Simulation summary

oxygen vacancy near the a-Al2O3/a-InGaZnO4 interface (within a-Al2O3, 5.1 Å beyond interface 2, first shell of 3 Al) was studied in HSE06 (remark: one site in one model; one charge is only metastable; includes a wider rearrangement of the stack; not converged with the cell's size; a lower structure may be missing; this method missed its lab check; includes rebonding), where its vertical level above valence band of amorphous InGaZnO4 (charge +1 to +2) equals 1.10 eV, its relaxation energy after the vertical transition (charge +1 to +2) equals 3.78 eV and its mass-weighted displacement ΔQ between the charge states (+2/+1) equals 18.9 amu^½ Å.
O_i point defect near the interface of a-HfO2 on a-InGaZnO4 (1.8 Å into the amorphous HfO2 from interface 1, bonded to 3 Hf at charge +2, bonded to 1 Ga + 2 Hf + 1 In at charge -2) was studied in HSE06 (remark: one site in one model; one charge is only metastable; the defect moves or rebonds away from this site; this method missed its lab check; includes rebonding), where its vertical level above valence band of amorphous InGaZnO4 (charge -1 to 0) equals 0.45 eV, its relaxation energy after the vertical transition (charge -1 to 0) equals 2.51 eV and its mass-weighted displacement ΔQ between the charge states (0/-1) equals 6.1 amu^½ Å.